Computed values

formula  symmetry  case  functional  remark  equilibrium activation energy for diffusion by the Ti vacancy mechanism, relative to its most stable site (Ti-rich limit) [eV]  equilibrium activation energy for diffusion by the Ti vacancy mechanism, relative to its most stable site (B-rich limit) [eV]
TiB2  P6/mmm  dissolved Mg, rich limits set by the pure elements or spontaneous vacancies, ignoring other compounds  optB86b-vdW on r²SCAN geometries  the same calculation in r2SCAN missed its lab check; may not be converged with the cell's size; this route is in doubt  11.06  7.77